DFT results

## Cl at the fcc Rh Σ9 (221)[1-10] symmetric tilt GB, on a Rh site at a distance of 1.7 Å from the grain boundary plane, 1 solute atom per 0.87 nm² of boundary
r²SCAN results
remark: this method missed its lab check
solute binding energy relative to a substitutional site in bulk Rh, negative if bound: -0.87 eV